DFT results

| Crystal | Space group | System | Theory | Remark | Result |
|---|---|---|---|---|---|
| Ag1 Hf1 Zr1(110) surface | I4mm | 4.5 Å thick layer | r2SCAN+SOC | - | density of states within about 0.2 eV of the Fermi level 1.424 states/eV per atom |
| Ge5 Si8 Sn1 | R3m | - | GGA-PBEsol | - | density of states within about 0.4 eV of the Fermi level 0.108 states/eV per atom |
| Mg3 S5 Se2 Zn4 | R3m | neutral copper interstitial (Cu_i), 42-atom host supercell, chemical potentials taken from the elemental phases | WC | doubtful: it includes the strain energy of another functional's geometry | defect formation energy 2.90 eV |
| Mg3 S1 Se2 | Cm | - | SevenNet-0 (machine-learned potential) | - | bulk modulus 48 GPa |
| H6 Rh1 Y1 | R-3m | - | GGA-PBEsol | - | lattice constant a 4.388 Å; lattice constant c 11.35 Å |
| Al2 Ca1 Zn2 | I4/mmm | - | r²SCAN | - | volume 19.0 Å³/atom |
| Br6 Ca2 Mn1 | - | neutral manganese-on-calcium antisite (MnCa) in a sheet, supercell of 27 atoms | r²SCAN | - | calculated widest gap near the Fermi level 3.202 eV; calculated gap between filled and empty levels 3.202 eV |
| L10 CoPt | P4/mmm | silicon-on-platinum substitution (SiPt), 1 out of 16 | GGA-PBEsol | - | density of states within about 0.4 eV of the Fermi level 1.186 states/eV per atom; spin polarisation near the Fermi level -54.49 %; net spin moment of the cell 33.32 μB; largest spin moment on one atom 1.825 μB |
| Mg2 N2 Zn1(100) surface | I4/mmm | 9.4 Å thick layer | r²SCAN | - | surface energy 1.75 J/m2 |
| Ir1 Ru2 Ti4 | P-1 | - | PET-OMat-S (machine-learned potential) | - | bulk modulus 192 GPa |
| Al3 Nb2 Ru6 Ti1 | Immm | - | GGA-PBEsol | - | density of states within about 0.4 eV of the Fermi level 0.493 states/eV per atom; shear modulus (Hill average) 115.8 GPa; Young's modulus (Hill average) 299.7 GPa; Poisson's ratio (Hill average) 0.294; longitudinal speed of sound in a polycrystal 6.630 km/s; transverse speed of sound in a polycrystal 3.583 km/s |
| K2SrTa2O7 | I4/mmm | neutral O vacancy (site 3 of 3), 24-atom cell, from the pure elements | r²SCAN | - | defect formation energy 6.76 eV |